Simulation summary

According to PBEsol, rhombohedral SnSi$_{4}$ (#160) (+1.5% biaxial strain parallel to (0001), zero out-of-plane strain) (remark: doubtful: the gap is so narrow that the bands may be crossed or inverted) has a theoretical band-gap energy of 0.09 eV.

At the LDA level, 1T-HfSe2 (P-3m1) (remark: without LO-TO splitting) shows a highest Γ-point phonon frequency of 219 cm-1.

According to MACE-MPA-0 (machine-learned potential), CuInSSe (Pmm2) (remark: without LO-TO splitting) has a highest Γ-point phonon frequency of 262 cm-1.

At the PBE+D3(BJ) level, orthorhombic AlB$_{3}$N$_{4}$ (#25) (at p = 8 GPa) shows a d$_{max}$ from Al to its first coordination shell of 1.687 Å and a ΔV/V$_{0}$ of -13.12 %.

According to PET-MAD-S 1.6 (machine-learned potential), trigonal Al$_{2}$GaH$_{9}$ (#164) has a bulk modulus B$_{0}$ of 61 GPa.

At the rev-vdW-DF2 level, MnAuP (P-62m) (remark: doubtful: it includes the strain energy of another functional's geometry) shows an E$_{f}$ of 0.18 eV per atom.

At the PBEsol level, orthorhombic SnS (#62) shows a d$_{max}$ from Sn to its first coordination shell of 2.677 Å.

At the PBE+D4 level, trigonal Ga$_{2}$NP (#156) (-4.5% biaxial strain parallel to (0001), zero out-of-plane strain) shows a theoretical band-gap energy of 0.00 eV.

According to PBE, an atomically thin sheet of In$_{8}$Te$_{4}$Se$_{3}$S (remark: doubtful) has an ionization potential (IP) of 5.39 eV.

At the revPBE level, tetragonal Cu$_{4}$KSe$_{3}$ (#123) shows a density of states within about 0.2 eV of the Fermi energy of 0.443 states/eV per atom.

According to MACE-MPA-0 (machine-learned potential), CuNi4GaSe8 (F-43m) (+1.5% biaxial strain in the (110) plane) has an average volume per atom of 19.5 Å3/atom.

According to PBE+rVV10L, orthorhombic FeCo (#65) has a total magnetic moment per atom of 2.12 Bohr magnetons per atom. Experimentally, FeCo (Pm-3m) has a saturation moment per atom of 2.5 μB (0 K).